thermal atomic layer deposition of Ru on Ru(0001) from RuF5 and Si2H6, with RuF5 dosed first, doses: 10 Pa for 2 s then 100 Pa for 10 s, with 5 s purges by a mean-field microkinetic model on RPBE//rev-vdW-DF2 (worse than guessing on published processes) (remark: this model missed its lab check; some by-products' volatility is assumed; no growth of Ru, with solid RuSi favoured; that may be false, as this functional puts deposition too far uphill) → net Ru loading per cycle at T = 100 °C 0.00 atoms/nm²